Formula & Case & Method & Remark & Cr 2p3/2 core-level binding energy relative to EF (calibrated against one experimental peak) [eV] \\
\hline
bare Ru(0001) & Cr atom (in C4CrO4; bonded to 4 C, and to 3 Ru of the surface) of reacted Cr(CO)6 (split into C4CrO4 (on Ru) and 2 × CO (on Ru)), coverage 0.99 per nm² & RPBE ΔSCF on r2SCAN+rVV10 geometries & its lab check passed, but had no case like this; its calibration, in a metal, may not carry over; other products may be lower; less sure for a transition metal in a compound & 573.74 \\